Calculated properties

Within r²SCAN+rVV10, Mn2Se3S in Pm, #6 is found to have a volume of 20 Å³/atom.